Calculations on a polar Pca2_1 Hf0.5Zr0.5O2(111) slab between the (0001) faces of two ruthenium electrodes shorted together (6 cation planes thick, ordered alloy, hcp Ru strained to fit the film, abrupt single-domain model, polarization counted from cubic fluorite, with Sc in place of all the outermost cations and 1/2 O removed for each outermost cation at its top interface, polarized away from the top interface) with TASK on r²SCAN+rVV10 geometries (remark: the same calculation in HSE06 missed its lab check) yield an electron barrier Φ_e at the interface with negative bound polarization charge of 2.55 eV, a Schottky barrier for electrons Φ_Bn (P toward the contact) of 2.36 eV, a hole barrier height for polarization directed away from the interface of 2.74 eV and a depth of the valence-band maximum below the electrode Fermi level (P toward the interface) of 2.93 eV.
With PBE0-D3(BJ), we obtain for the gas-phase reaction LaCp2(NHMe) → LaCp2 + NHMe (remark: not checked against measurements) a ΔS of reaction at T = 298 K and p = 1 bar of 176 J/(mol K).
Calculations on Rh(acac)(COD) + SiH2I2 → Rh(COD)I + SiH2IOC(CH3)(CHC(CH3)(O)) (gas phase) (acac: acetylacetonate, cod: 1,5-cyclooctadiene) with transition-state theory with Eckart tunneling on ωB97M-V//ωB97X-D3(BJ) (remark: not checked against measurements) yield a log10 of the per-collision reaction probability at 100 °C in the high-pressure limit of -12.6, a log10 of the per-collision reaction probability at 200 °C in the high-pressure limit of -11.5, a log10 of the per-collision reaction probability at 300 °C in the high-pressure limit of -10.8 and a log10 of the per-collision reaction probability at 400 °C in the high-pressure limit of -10.3.
Calculations on 2H-MoS2 (space group P63/mmc) doped with 2.3×10²¹ cm⁻³ chlorine occupying 6.25% of the sulfur sites (bulk layered crystal, periodic array of neutral dopants, at the undoped r2SCAN+rVV10 lattice, site symmetry 3m, no spin-orbit coupling) with TASK on r²SCAN+rVV10 geometries (remark: not checked against measurements; another form is close in energy, and other methods may prefer it; its carriers are neither clearly free nor bound) yield an energy of the conduction valley at K relative to the valley between Γ and K (undoped host) of -0.072 eV.
With HSE06 ΔSCF on r²SCAN+rVV10 geometries, we obtain for a C atom (in C2H5; bonded to 3 H and C; one of 2 alike) of reacted GaEt3 (split into C2H5Ga (on N) and 2 × C2H5 (on Si)) on bare β-Si3N4(0001) (coverage 0.67 per nm²) (remark: its lab check passed, but had no case like this; the surface is metastable, as it has a lower form; other products may be lower) a C 1s BE (vs. E_vac of the adsorbate-free surface, one-point calibration to experiment) of 290.13 eV.
Calculations on the gas-phase dissociation VPhCl3 → VPhCl2 + Cl with ωB97M-V//ωB97X-D3(BJ) (remark: not checked against measurements) yield a BDE at 0 K of 3.20 eV.
With RPBE on rescaled rev-vdW-DF2 geometries, we obtain for Sn_Si in ZrSi2(021) (Si termination, depth 0.4 Å) (axes c < a < b) (remark: the same calculation in rev-vdW-DF2 missed its lab check on pure metals; reference state: not fully relaxed) an energy of segregation from the corresponding site 5.3 Å deep to this site (negative if favorable) of -1.08 eV.
Calculations on gaseous SO2I2 (name: diiododioxosulfur) with binary-encounter-Bethe (BEB) theory on G0W0 levels//ωB97X-D3(BJ) (remark: not checked against measurements) yield a Maxwellian EII rate coefficient at kT_e = 2 eV of 4.8e-16 m³/s, a Maxwellian EII rate coefficient at kT_e = 3 eV of 3.9e-15 m³/s, a Maxwellian EII rate coefficient at kT_e = 5 eV of 2.4e-14 m³/s and a Maxwellian EII rate coefficient at kT_e = 10 eV of 1.2e-13 m³/s.